{"formula": "Ag2SiS3(001) deposited on BP(110), fit 2", "xc": "r2SCAN+rVV10 with HSE06 band edges", "valence offset (film less substrate) [eV]": -0.709, "conduction offset (film less substrate) [eV]": -0.152}
{"formula": "rhombohedral Al2O3(0001) deposited on NaBr(110)", "xc": "r2SCAN+rVV10 with HSE06 band edges", "valence offset (film less substrate) [eV]": -0.998, "conduction offset (film less substrate) [eV]": 1.86}
{"formula": "Ni3Sn4(20-1)/PtS2(0001)", "xc": "r2SCAN+rVV10 with HSE06 band edges", "remark": "this method failed a lab check: a barrier's change between two metals on one substrate", "electron barrier [eV]": 0.536, "hole barrier [eV]": 0.664}
{"formula": "PbS(100)/Li3TaO4(001) interface", "xc": "r2SCAN+rVV10", "work of separation [J/m²]": 0.702, "shortest distance across [Å]": 2.69, "interface dipole [eV]": -0.351}